First-principles data

Q: What does harmonic transition-state theory on RPBE//rev-vdW-DF2 give for H transfer to the surface, BHOC(CF3)(CHC(CF3)(O))* → BOC(CF3)(CHC(CF3)(O))* + H*, on Rh(100)?
A: The log10 of the forward rate constant in s⁻¹ (200 °C) is 10.4, the log10 of the forward rate constant in s⁻¹ (300 °C) is 10.9, the log10 of the forward rate constant in s⁻¹ (400 °C) is 11.2 and the log10 of the backward rate constant in s⁻¹ (300 °C, per site at unit coverages) is 3.7.

Q: What does harmonic transition-state theory on r2SCAN+rVV10//rev-vdW-DF2 give for the reaction Mo(CH2CHCH2)Cp(CO)2* → Mo(cyclo[CCHCHCHCH])(CH2CHCH2)(CO)2* + H* on Mo(111) (remark: the same calculation in rev-vdW-DF2 missed its lab check on barriers)?
A: The log10 of the forward rate constant in s⁻¹ (400 °C) is 9.4 and the log10 of the backward rate constant in s⁻¹ (300 °C, per site at unit coverages) is 5.8.